DFT results

With DFT-HSE06, we obtain for orthorhombic La3Ni4Si4 (No. 71) (relaxed using the r2SCAN functional, a the shortest axis and c the longest) a G/A (ballistic) across (001) of 0.297 ×10¹⁵ S/m², a G/A (ballistic) across (100) of 0.529 ×10¹⁵ S/m², a G/A (ballistic) across (010) of 0.479 ×10¹⁵ S/m², a G/A (ballistic) across (110) of 0.504 ×10¹⁵ S/m², a G/A (ballistic) across (101) of 0.525 ×10¹⁵ S/m² and a G/A (ballistic) across (011) of 0.478 ×10¹⁵ S/m².